First-principles data

r²SCAN+rVV10 shifted to the HSE06 gap gives OsCs2S4 (P21/m) a refractive index n for 589 nm light polarised nearly perpendicular to (010) of 2.35, a RI at 589 nm (close to the ab-plane normal) of 2.65 and a RI at 589 nm (vibration direction 3° from a) of 2.90. r2SCAN predicts that Zn2PtCo (P4/mmm) has an ε_2 at 3 eV excluding the intraband (Drude) term of 11 and an ε_2 at 5 eV excluding the intraband (Drude) term of 7.0. r2SCAN predicts that Ca6Zn2Al (Immm) has a mean atomic volume of 31 A^3/atom. r2SCAN predicts that SnCo4Ti3 (P4/mmm) has an incompressibility of 165 GPa.